SiO2 on the basal planes of 4H-SiC, C atom (bonded to 4 Si at 1.91 to 1.94 Å; 3.1 Å from the defect's centre; 0.5 Å into the 4H-SiC from the interface at the C face (000-1) of 4H-SiC) at a C dangling bond (backed by three Si) with N in place of the C (charge 0; 0.9 Å into the 4H-SiC from the interface at the C face (000-1) of 4H-SiC) in a stack
functional: HSE06 ΔSCF
remark: atoms' shifts narrowly missed their lab check; one small model of the interface
C 1s XPS chemical shift from the mean binding energy in the defect-free 4H-SiC interior: 0.69 eV

clean wurtzite ZnO(10-10), C atom (in C2H6N; bonded to 3 H and N; one of 2 alike) of the adsorbed product of the step Sn(NMe2)4 → Sn(NMe2)3* + NMe2*, θ = 0.75 nm⁻²
functional: r2SCAN ΔSCF on r2SCAN+rVV10 geometries
remark: not checked against measurements; the product may have lower forms
C 1s core-level shift (CLS) referenced to C with 3 H and one N as bonded neighbors in the isolated Sn(NMe2)4 molecule: -0.86 eV
ΔBE_initial(C 1s) vs. C bonded to 3 H and N in Sn(NMe2)4(g): 0.32 eV
final-state component of the C 1s XPS shift relative to C with 3 H and N neighbors in gaseous tetrakis(dimethylamido)tin: -1.18 eV

4H-SiC, defect pair of antisite C on the Si sublattice and Mg substituting for Si, 4H polytype, charge -2, on the Si site with 4 C at 1.88 to 1.89 Å, atom: C with 3 Si at 1.80 to 1.81 Å and 1 Mg at 2.08 Å, 2.1 Å from the defect
functional: r2SCAN ΔSCF
remark: such values missed their lab check
C 1s BE shift referenced to the same crystallographic site in the pristine host: -2.04 eV
C 1s binding energy minus its site-averaged value in the defect-free lattice: -2.06 eV
initial-state term of ΔE_B(C 1s) (defective minus perfect crystal, same site): -2.03 eV
core-hole screening component of the carbon 1s XPS chemical shift vs. the same crystallographic site in the defect-free crystal: -0.01 eV

α-cristobalite SiO2(101) with 4.9 Si-H groups per nm², C atom (in C2H5O2; bonded to 3 H and C) of reacted acetic acid (turned into C2H5O2 (with H from the slab, on Si)), θ = 0.61 nm⁻²
functional: PBEsol ΔSCF on r2SCAN+rVV10 geometries
remark: not checked against measurements; other products may be lower
C 1s BE shift (reference: C attached to C and 3 H in AcOH vapor): -1.09 eV

β-Si3N4(0001) surface with 6.0 NH2 and 6.0 NH groups per nm², C atom (in a molecule with no bond to the surface; bonded to H, 2 C and Hf; one of 5 alike) of intact adsorbed HfCp(NMe2)3, θ = 0.67 nm⁻²
functional: HSE06 ΔSCF on r2SCAN+rVV10 geometries
remark: not checked against measurements
C 1s BE shift from gas-phase CpHf(NMe2)3 (reference atom: C bonded to H, 2 C and Hf): -0.79 eV

a-InGaZnO4 (6.9 OH/nm²), C atom (in C6H16HfN2; bonded to 3 H and N; one of 2 alike) of the adsorbed product of the step O-H* + O-Hf(NEtMe)3* → (O)2Hf(NEtMe)2* + HNEtMe (earlier: Hf(NEtMe)4 binds at O-H and loses NEtMe as HNEtMe), θ = 0.86 nm⁻²
functional: HSE06 ΔSCF on r2SCAN+rVV10 geometries
remark: not checked against measurements; one small patch, and a learned potential made the glass; the surface is metastable, as it has a lower form; the product may have lower forms
C 1s binding-energy shift relative to gas-phase Hf(NEtMe)4 (C bonded to 3 H and N), averaged over 4 atoms of this kind: 0.08 eV

h-BN, defect pair of C substituting for B and a H interstitial, at the measured lattice, charge 0, atom: C with 1 H at 1.09 Å and 3 N at 1.48 Å, part of the defect
functional: r2SCAN ΔSCF
remark: such values missed their lab check
ΔE_B(C 1s) relative to C_N (q = -1): 8.02 eV
initial-state C 1s binding-energy shift with respect to the C_N defect with charge -1: 7.61 eV
final-state contribution to the C 1s core-level shift relative to C on the N site in charge state -1: 0.41 eV

Ru(0001) with a quarter monolayer of atomic oxygen adsorbed at hcp hollows in a (2×2) arrangement, C atom (in C4H11NSi; bonded to 3 H and C; 3.3 Å above the adsorbate-free surface's top heavy atom) of reacted SiH3(NEt2) (split into C4H11NSi (on O and Ru) and 2 × H (on Ru)), θ = 0.99 nm⁻²
functional: r2SCAN ΔSCF on r2SCAN+rVV10 geometries
remark: not checked against measurements; other products may be lower; the hole is probably overscreened in this small cell
core-level C 1s binding-energy shift (relative to C bonded to 3 H and C in gaseous SiH3(NEt2), after adding the adsorbate-free surface's work function): -0.32 eV
final-state (screening) part of the C 1s shift (relative to C bonded to 3 H and C in gaseous SiH3(NEt2), after adding the adsorbate-free surface's work function): -1.56 eV